Relaxed structures from a DFT study of an ordered monolayer of the thiol C10H5F17S (R-SH → RS* + ½ H2, R = 1H,1H,2H,2H-perfluorodecyl) on bare Al(111)

They can include metastable forms, forms that only their symmetry keeps from distorting, and reference structures, such as a clean host or a free molecule. Many lattices were held, and may come from another functional. Learned potentials proposed many of the starting structures, and made any amorphous part.

A slab (16 Al, 10 C, 17 F, 4 H and 1 S atoms), relaxed in rev-vdW-DF2 with the first 8 atoms held:
48
Lattice="2.8203 4.8848 0 -2.8203 4.8848 0 0 0 42" pbc="T T F"
Al 0 1.628 1
Al -1.41 4.071 1
Al 1.41 4.071 1
Al 0 6.513 1
Al 0 3.257 3.303
Al -1.41 5.699 3.303
Al 1.41 5.699 3.303
Al 0 8.141 3.303
Al -1.391 2.481 5.639
Al 1.393 2.482 5.639
Al 0 4.894 5.669
Al 0.002 9.754 5.806
Al -0.005 6.571 7.887
Al 0.003 1.813 7.996
Al -1.406 4.176 8.347
Al 1.403 4.199 8.312
S -0.046 9.223 10.343
H 0.262 6.814 10.55
H -1.353 7.346 11.097
C -0.276 7.574 11.144
F 0.267 5.172 12.541
H -1.507 2.764 12.643
C 0.215 7.563 12.592
H -0.22 8.397 13.166
F -1.588 6.16 13.258
C -0.209 6.263 13.256
C 0.298 6.125 14.726
F 1.665 6.069 14.676
F 0.108 3.758 14.827
F -0.071 7.262 15.396
C -0.224 4.886 15.53
F -1.581 4.972 15.613
F 1.706 4.616 16.904
C 0.354 4.754 16.988
F 0.087 2.392 17.133
F 0.062 5.904 17.667
C -0.212 3.54 17.81
F -1.564 3.67 17.897
F 1.711 3.272 19.206
C 0.358 3.416 19.271
F 0.089 1.046 19.436
F 0.062 4.56 19.956
C -0.212 2.208 20.087
F 1.255 7.215 20.184
C 0.329 2.071 21.55
F -1.152 6.797 21.572
F -0.244 0.975 22.104
F 0.001 3.151 22.291

A slab (16 Al, 10 C, 17 F, 4 H and 1 S atoms), relaxed in rev-vdW-DF2 with the first 8 atoms held:
48
Lattice="-5.6405 0 0 0 -4.8848 0 0 0 42" pbc="T T F"
Al -2.82 -3.257 1
Al 0 -3.257 1
Al -4.23 -0.814 1
Al -1.41 -0.814 1
Al -4.23 -4.071 3.303
Al -1.41 -4.071 3.303
Al -2.82 -1.628 3.303
Al 0 -1.628 3.303
Al -4.224 -2.45 5.639
Al -0.021 -0.005 5.626
Al -1.452 -2.429 5.67
Al -2.784 -4.856 5.795
Al -5.635 -3.266 7.914
Al -4.304 -0.862 7.911
Al -2.841 -3.274 8.226
Al -1.465 -0.846 8.221
S -2.037 -4.412 10.25
H -3.742 -1.221 10.593
H -4.347 -4.464 10.959
C -3.501 -0.27 11.099
F -4.715 -2.385 12.62
C -3.239 -0.512 12.586
H -2.379 -1.184 12.739
F -5.586 -0.375 12.972
H -3.029 -4.451 13.109
C -4.468 -1.151 13.209
C -4.344 -1.379 14.748
F -0.512 -2.916 14.868
F -3.392 -2.348 14.936
F -3.893 -0.215 15.31
F -0.925 -0.785 15.35
C -0.021 -1.8 15.486
C -5.497 -2.096 17.024
F -1.68 -3.623 17.176
F -4.609 -3.12 17.174
F -2.094 -1.479 17.588
F -4.995 -0.978 17.621
C -1.193 -2.488 17.756
C -1.039 -2.75 19.3
F -2.807 -4.347 19.496
F -0.128 -3.748 19.486
F -3.316 -2.208 19.823
F -0.582 -1.613 19.902
C -2.367 -3.168 20.021
C -2.245 -3.366 21.57
F -1.28 -4.257 21.879
F -3.43 -3.832 22.027
F -1.976 -2.196 22.188

A slab (16 Al, 10 C, 17 F, 4 H and 1 S atoms), relaxed in rev-vdW-DF2 with the first 8 atoms held:
48
Lattice="2.8203 4.8848 0 -2.8203 4.8848 0 0 0 42" pbc="T T F"
Al 0 1.628 1
Al -1.41 4.071 1
Al 1.41 4.071 1
Al 0 6.513 1
Al 0 3.257 3.303
Al -1.41 5.699 3.303
Al 1.41 5.699 3.303
Al 0 8.141 3.303
Al -1.394 2.476 5.64
Al 1.389 2.476 5.641
Al -0.001 4.887 5.665
Al -0.003 9.749 5.8
Al 0.002 6.553 7.882
Al -0.004 1.792 7.995
Al -1.405 4.175 8.304
Al 1.401 4.158 8.334
S 0.035 9.196 10.332
H -0.368 6.805 10.578
H 1.291 7.267 11.049
C 0.229 7.545 11.139
F -0.351 5.184 12.565
C -0.201 7.573 12.606
H 1.531 2.837 12.702
F 1.553 6.099 13.249
H 0.304 8.386 13.153
C 0.179 6.258 13.267
F -1.681 6.084 14.707
C -0.315 6.143 14.744
F -0.08 3.779 14.853
F 0.057 7.289 15.4
C 0.22 4.916 15.558
F 1.573 5.031 15.656
F -1.717 4.608 16.915
C -0.369 4.776 17.01
F -0.053 2.42 17.159
F -0.108 5.935 17.685
C 0.217 3.575 17.838
F 1.566 3.733 17.936
F -1.71 3.257 19.217
C -0.362 3.441 19.294
F 0.004 1.083 19.464
F -0.105 4.598 19.973
C 0.234 2.257 20.125
F -1.244 7.325 20.263
F 1.153 6.697 21.542
C -0.349 2.091 21.569
F 0.298 1.059 22.162
F -0.149 3.206 22.306

A slab (20 Al, 10 C, 17 F, 4 H and 1 S atoms), relaxed in rev-vdW-DF2 with the first 10 atoms held:
52
Lattice="-7.0507 2.4424 0 0 -4.8848 0 0 0 42" pbc="T T F"
Al -2.82 -3.257 1
Al 0 -3.257 1
Al -4.23 -0.814 1
Al -1.41 -0.814 1
Al -5.64 1.628 1
Al -1.41 -4.071 3.303
Al -5.64 -1.628 3.303
Al -2.82 -1.628 3.303
Al 0 -1.628 3.303
Al -4.23 0.814 3.303
Al -4.249 -2.474 5.626
Al -1.38 -2.475 5.607
Al -7.019 -2.446 5.644
Al -2.821 -0.008 5.61
Al -5.676 0.006 5.761
Al -4.195 -0.914 7.917
Al -1.399 -0.839 7.9
Al -2.797 -3.318 8.002
Al -7.031 -0.889 8.235
Al -5.585 1.555 8.262
S -6.521 0.433 10.243
H -4.765 -1.21 10.553
C -5.281 -0.506 11.231
H -3.781 1.081 11.209
F -2.429 -1.062 11.615
C -4.275 0.406 11.931
H -5.859 -1.096 11.959
C -3.196 -0.443 12.584
H -4.767 1.023 12.698
F -1.652 -3.54 12.773
F -3.779 -1.446 13.34
F -0.273 -0.938 13.291
C -2.248 0.363 13.524
C -1.115 -0.439 14.249
F -6.588 -1.127 14.544
F -3.04 0.942 14.476
F -1.681 -1.471 14.935
C -0.252 -4.486 15.264
F -5.58 1.19 15.287
F -1.081 -3.842 16.132
F -4.405 -1.471 16.145
C -6.306 1.987 16.124
C -5.291 -2.071 16.989
F -7.047 1.211 16.962
F -3.859 0.944 17.369
F -5.975 -1.118 17.686
C -4.485 -2.922 18.028
F -2.462 -1.61 17.999
C -3.383 -2.149 18.824
F -5.344 1.448 18.954
F -2.762 -3.031 19.641
F -3.929 -1.171 19.579

A slab (20 Al, 10 C, 17 F, 4 H and 1 S atoms), relaxed in rev-vdW-DF2 with the first 10 atoms held:
52
Lattice="-7.0507 2.4424 0 0 -4.8848 0 0 0 42" pbc="T T F"
Al -2.82 -3.257 1
Al 0 -3.257 1
Al -4.23 -0.814 1
Al -1.41 -0.814 1
Al -5.64 1.628 1
Al -1.41 -4.071 3.303
Al -5.64 -1.628 3.303
Al -2.82 -1.628 3.303
Al 0 -1.628 3.303
Al -4.23 0.814 3.303
Al -4.232 -2.451 5.627
Al -5.684 -0.027 5.6
Al -2.821 -0.026 5.642
Al -0.048 -0.009 5.618
Al -1.39 -2.445 5.811
Al -5.697 1.613 7.895
Al -2.91 -3.344 7.994
Al -4.303 -0.873 8.014
Al -0.077 -3.336 8.24
Al -1.519 -0.858 8.275
S -0.51 -1.954 10.206
H -2.696 -2.274 11.229
H -1.721 -3.767 11.308
C -1.694 -2.674 11.448
F -6.384 -1.205 12.457
C -1.266 -2.264 12.86
H -0.936 -1.216 12.855
C -0.16 -3.138 13.437
H -2.115 -2.333 13.559
F -5.687 1.073 13.803
F -0.728 -4.231 14.078
F -4.42 -1.365 14.281
C -6.322 0.058 14.473
C -5.227 -0.776 15.219
F -0.118 -1.849 15.406
F -3.508 0.85 15.405
F -5.852 -1.74 15.95
C -4.305 0.057 16.182
F -2.72 -1.718 16.362
F -5.089 0.833 16.982
F -1.426 -4.34 17.062
C -3.39 -0.804 17.124
C -2.325 0.014 17.939
F -4.196 -1.452 18.008
F -0.863 -1.823 18.353
F -2.967 1.023 18.599
F -6.609 -1.882 19.017
C -1.531 -0.821 18.999
C -0.467 -0.024 19.824
F -2.398 -1.359 19.903
F -1.056 -3.964 20.588
F -6.876 1.546 20.634

A slab (20 Al, 10 C, 17 F, 4 H and 1 S atoms), relaxed in rev-vdW-DF2 with the first 10 atoms held:
52
Lattice="-7.0507 2.4424 0 0 -4.8848 0 0 0 42" pbc="T T F"
Al -2.82 -3.257 1
Al 0 -3.257 1
Al -4.23 -0.814 1
Al -1.41 -0.814 1
Al -5.64 1.628 1
Al -1.41 -4.071 3.303
Al -5.64 -1.628 3.303
Al -2.82 -1.628 3.303
Al 0 -1.628 3.303
Al -4.23 0.814 3.303
Al -1.428 -2.454 5.609
Al -5.609 0.009 5.629
Al -2.845 -0.025 5.641
Al -7.031 2.405 5.596
Al -4.27 -2.433 5.804
Al -7.016 -0.849 7.851
Al -2.764 -3.375 7.976
Al -1.377 -0.884 8.002
Al -4.175 -0.898 8.299
Al -5.622 1.552 8.259
S -4.751 -2.246 10.291
H -6.569 -0.642 10.48
C -6.036 -1.293 11.198
H -0.466 -0.456 11.235
F -1.819 -3.182 11.634
C -7.018 -2.203 11.934
H -5.488 -0.646 11.901
C -1.044 -3.802 12.596
H -6.504 2.085 12.703
F -2.576 -0.714 12.791
F -3.966 -3.326 13.325
F -0.458 -2.799 13.35
C -1.982 0.27 13.541
C -3.116 1.061 14.276
F -1.18 -0.307 14.486
F -4.667 -0.716 14.571
F -2.553 -2.79 14.963
C -3.967 0.213 15.291
F -5.709 1.846 15.31
F -6.855 -0.404 16.147
C -4.978 1.054 16.147
F -3.132 -0.418 16.162
F -4.252 -3.051 16.993
C -5.988 0.209 17.002
F -0.393 -0.38 17.375
F -5.295 -0.733 17.704
F -1.779 -2.723 17.959
C -6.818 1.044 18.034
C -0.872 -2.193 18.805
F -5.977 1.559 18.977
F -0.326 -3.18 19.547
F -1.508 -1.331 19.631

A slab (24 Al, 10 C, 17 F, 4 H and 1 S atoms), relaxed in rev-vdW-DF2 with the first 12 atoms held:
56
Lattice="-1.4101 7.3272 0 -5.6405 0 0 0 0 42" pbc="T T F"
Al -5.641 1.628 1
Al -2.82 1.628 1
Al -4.23 4.071 1
Al -1.41 4.071 1
Al -5.641 6.513 1
Al -2.82 6.513 1
Al -4.23 0.814 3.303
Al -1.41 0.814 3.303
Al -5.641 3.257 3.303
Al -2.82 3.257 3.303
Al -4.23 5.699 3.303
Al -1.41 5.699 3.303
Al -1.412 2.403 5.601
Al -5.632 4.856 5.622
Al -2.852 4.872 5.624
Al -4.251 7.323 5.674
Al -1.431 7.312 5.656
Al -4.193 2.449 5.785
Al -1.41 4.019 7.875
Al -5.776 1.543 8.006
Al -5.697 6.444 8.051
Al -2.885 6.433 8.063
Al -2.896 1.529 8.285
Al -4.254 4.001 8.28
S -3.734 2.669 10.291
H -1.426 3.42 10.471
H -2.962 5.425 11.018
C -2.273 3.362 11.18
F -6.037 5.594 11.337
C -2.573 4.732 11.786
H -2.009 2.629 11.957
F -0.602 0.286 12.206
C -1.308 5.348 12.355
H -3.328 4.655 12.583
F -4.884 7.301 13.016
C -1.551 6.688 13.113
F -6.327 4.481 13.236
F -4.326 2.305 13.421
C -5.959 7.291 13.857
F -2.52 6.463 14.055
C -4.763 1.439 14.383
F -0.448 1.671 14.593
F -5.681 6.48 14.921
F -2.883 3.767 15.159
F -2.751 1.181 15.636
C -3.993 1.736 15.718
F -5.017 3.888 15.773
C -3.828 3.265 16.013
F -4.677 1.16 16.751
F -1.678 5.24 17.069
F -3.758 5.948 17.195
C -3.389 3.594 17.48
C -2.866 5.055 17.683
F -2.389 2.742 17.857
F -4.458 3.42 18.306
F -2.704 5.278 19.006

A slab (24 Al, 10 C, 17 F, 4 H and 1 S atoms), relaxed in rev-vdW-DF2 with the first 12 atoms held:
56
Lattice="-8.4608 0 0 0 -4.8848 0 0 0 42" pbc="T T F"
Al -5.641 -3.257 1
Al -2.82 -3.257 1
Al 0 -3.257 1
Al -7.051 -0.814 1
Al -4.23 -0.814 1
Al -1.41 -0.814 1
Al -7.051 -4.071 3.303
Al -4.23 -4.071 3.303
Al -1.41 -4.071 3.303
Al -5.641 -1.628 3.303
Al -2.82 -1.628 3.303
Al 0 -1.628 3.303
Al -2.773 -4.853 5.632
Al -4.213 -2.453 5.622
Al -5.646 -4.872 5.664
Al -7.061 -2.428 5.673
Al -0.015 -0.005 5.693
Al -1.444 -2.41 5.873
Al -4.158 -0.813 7.878
Al -5.561 -3.27 8.042
Al -8.347 -3.349 8.051
Al -6.98 -0.866 8.074
Al -2.751 -3.303 8.316
Al -1.326 -0.877 8.373
S -1.942 -2.219 10.383
H -3.743 -0.588 10.41
H -4.751 -2.826 11.162
C -3.269 -1.225 11.181
F -6.109 -0.613 11.331
C -4.32 -2.096 11.869
H -2.764 -0.56 11.898
F -7.03 -2.985 12.394
C -5.454 -1.226 12.388
H -3.882 -2.656 12.711
F -8.406 -0.638 12.79
C -6.512 -2.018 13.216
F -4.95 -0.214 13.182
C -7.704 -1.195 13.82
F -0.779 -3.018 13.935
F -5.841 -2.62 14.248
F -2.155 -0.656 14.296
F -7.182 -0.205 14.603
C -0.242 -2.027 14.708
C -1.43 -1.196 15.323
F -2.979 -3.006 15.454
F -8.002 -2.579 15.74
F -4.318 -0.613 15.861
F -0.907 -0.195 16.085
C -2.42 -2.023 16.224
C -3.588 -1.19 16.856
F -5.187 -2.987 17.05
F -1.718 -2.589 17.246
C -4.592 -1.997 17.747
F -3.057 -0.216 17.653
F -5.547 -1.139 18.176
F -3.972 -2.525 18.824

A slab (24 Al, 10 C, 17 F, 4 H and 1 S atoms), relaxed in rev-vdW-DF2 with the first 12 atoms held:
56
Lattice="-1.4101 7.3272 0 -5.6405 0 0 0 0 42" pbc="T T F"
Al -5.641 1.628 1
Al -2.82 1.628 1
Al -4.23 4.071 1
Al -1.41 4.071 1
Al -5.641 6.513 1
Al -2.82 6.513 1
Al -4.23 0.814 3.303
Al -1.41 0.814 3.303
Al -5.641 3.257 3.303
Al -2.82 3.257 3.303
Al -4.23 5.699 3.303
Al -1.41 5.699 3.303
Al -4.221 2.419 5.625
Al -1.44 2.435 5.62
Al -1.416 7.293 5.605
Al -5.662 4.878 5.653
Al -2.841 4.888 5.67
Al -2.785 0.011 5.786
Al -5.653 1.595 7.877
Al -4.303 4.02 8.049
Al -5.796 6.447 8.013
Al -1.493 4.006 8.054
Al -2.862 1.578 8.285
Al -2.917 6.433 8.302
S -2.342 0.263 10.305
H -5.689 1.064 10.454
H -1.623 3.021 11.083
C -0.88 0.97 11.178
F -4.685 3.224 11.348
C -1.197 2.319 11.823
H -0.583 0.227 11.934
F -6.285 5.212 12.268
C -5.574 2.948 12.377
H -1.93 2.204 12.636
F -3.508 4.847 13.106
F -4.92 2.079 13.233
C -5.825 4.273 13.16
F -4.352 7.196 13.472
C -4.599 4.861 13.924
F -1.157 4.028 14.093
C -4.797 6.34 14.439
F -6.119 6.585 14.652
F -4.36 4.052 14.999
F -1.412 1.289 15.21
F -2.795 6.043 15.704
F -3.556 1.495 15.761
C -4.02 6.634 15.772
C -2.398 0.835 16.044
F -4.724 6.097 16.813
F -2.185 3.526 17.108
F -5.792 2.688 17.177
C -1.986 1.17 17.517
C -1.391 2.606 17.702
F -1.045 0.274 17.941
F -3.086 1.069 18.315
F -1.316 2.883 19.022
